First-principles data

crystal  space group  case  functional  remark  result
Ge1 Mo2 O8 Sn1  Imm2  -  optB86b-vdW  not the ground state  density of states within about 0.4 eV of the Fermi energy 0.287 states/eV per atom; DOS spin polarization near EF 24.68 %; maximum spin magnetic moment on a single atom 1.713 μB
Cu8 Ni1 Ti3  P-3m1  -  DFT-LDA  -  density of states within about 0.4 eV of the Fermi energy 0.718 states/eV per atom
Bi1 Ca3 In6 Sb2  C2/m  -  HSE  -  density of states within about 0.4 eV of the Fermi energy 0.363 states/eV per atom; excess enthalpy over a mechanical mixture of P4/mmm CaIn₂Bi and P4/mmm CaIn₂Sb 0.341 meV atom⁻¹
Ga1 Hf3 Ru2  P4/mmm  -  HSE  -  density of states within about 0.4 eV of the Fermi energy 0.460 states/eV per atom; maximum zone-centre vibrational frequency of the computational cell 210.6 cm^-1
ZrCu4Ga  F-43m  -  HSE  -  density of states within about 0.4 eV of the Fermi energy 0.485 states/eV per atom; maximum zone-centre vibrational frequency of the computational cell 324.5 cm^-1
Sn2Cd4SeTe5  P3m1  -  GGA-PBEsol  doubtful  density of states within about 0.4 eV of the Fermi energy 0.282 states/eV per atom
Hg3 Mg1 Ni1 Rh1  C2/m  -  r²SCAN  -  density of states within about 0.4 eV of the Fermi energy 0.405 states/eV per atom; shear modulus (VRH average) 41.10 GPa; E_Hill 107.5 GPa; maximum zone-centre vibrational frequency of the computational cell 299.0 cm^-1; excess enthalpy over a mechanical mixture of I422 Mg₄RhNi and I422 Hg₄RhNi -40.33 meV atom⁻¹; Voigt-Reuss-Hill Poisson ratio ν_VRH 0.307
Ge1 Pb3 Si4  Pm  -  GGA-PBEsol  -  density of states within about 0.4 eV of the Fermi energy 0.262 states/eV per atom; shear modulus (VRH average) 19.40 GPa; E_Hill 51.79 GPa; maximum zone-centre vibrational frequency of the computational cell 439.3 cm^-1; excess enthalpy over a mechanical mixture of Pmm2 Pb₃Ge₅ and Pmm2 Pb₃Si₅ 11.05 meV atom⁻¹; Voigt-Reuss-Hill Poisson ratio ν_VRH 0.335
In1 Sc1 Te2  C2/m  -  GGA-PBEsol  -  density of states within about 0.4 eV of the Fermi energy 0.301 states/eV per atom
Mo2 Nb1 Re1 Se8  Pmm2  +3% (010) biaxial strain, out-of-plane dimension fixed  r²SCAN  -  density of states within about 0.4 eV of the Fermi energy 0.399 states/eV per atom
Nb1 Pt10 Ta1  C2/m  -  r²SCAN  -  density of states within about 0.4 eV of the Fermi energy 0.714 states/eV per atom; maximum zone-centre vibrational frequency of the computational cell 187.3 cm^-1; excess enthalpy over a mechanical mixture of Cmmm NbPt₅ and Cmmm TaPt₅ -0.009 meV atom⁻¹
P3 Sc6 Se2 Te1  C2/m  -  r²SCAN+D3(BJ)-ATM+SOC  -  density of states within about 0.4 eV of the Fermi energy 0.396 states/eV per atom
Se4 Sn1 Ta1 Te2 Zr1  Cm  -  WC  -  density of states within about 0.4 eV of the Fermi energy 0.372 states/eV per atom
Mn1 Pt5  P2/m  -  GGA-PBEsol  -  density of states within about 0.4 eV of the Fermi energy 1.002 states/eV per atom; DOS spin polarization near EF 23.54 %; maximum zone-centre vibrational frequency of the computational cell 225.0 cm^-1; maximum spin magnetic moment on a single atom 3.746 μB
Co2 Nb1 Ti8 V1  I4/mmm  (001) plane strained biaxially by +1%  r²SCAN  -  density of states within about 0.4 eV of the Fermi energy 1.485 states/eV per atom
Ag4 Ga1 In1 Zn2  Cmmm  -  SCAN  -  density of states within about 0.4 eV of the Fermi energy 0.275 states/eV per atom
Se1 Zr2  Cmcm  -  MS1  -  density of states within about 0.4 eV of the Fermi energy 0.555 states/eV per atom
As3 Ca4 Cu4 Sb1  I4mm  -  r²SCAN  -  density of states within about 0.4 eV of the Fermi energy 0.083 states/eV per atom
Au1 Cu4 In3  Pmm2  -  DFT-LDA  -  density of states within about 0.4 eV of the Fermi energy 0.383 states/eV per atom
Ag4 Ca1 Mg2 Sr5  I4/mmm  -  rMS-RPBEl  -  density of states within about 0.4 eV of the Fermi energy 0.755 states/eV per atom
Al4 Au4 Ti3 Zr1  C2/m  -  GGA-PBEsol  -  density of states within about 0.4 eV of the Fermi energy 0.797 states/eV per atom; shear modulus (VRH average) 58.67 GPa; E_Hill 154.6 GPa; maximum zone-centre vibrational frequency of the computational cell 338.3 cm^-1; Voigt-Reuss-Hill Poisson ratio ν_VRH 0.317; longitudinal sound velocity vl (polycrystalline) 4.802 km s⁻¹
In4Al2N5As  P3m1  -  rev-vdW-DF2  -  density of states within about 0.4 eV of the Fermi energy 0.059 states/eV per atom
Gd3 O1 Zr1  P-4m2  -  LDA+U  -  density of states within about 0.4 eV of the Fermi energy 0.934 states/eV per atom; maximum spin magnetic moment on a single atom 6.979 μB
CoTe5  P2/m  -  HSE  doubtful: it relaxed to a cell whose proportions differ from the given one's by over 8%  density of states within about 0.4 eV of the Fermi energy 0.326 states/eV per atom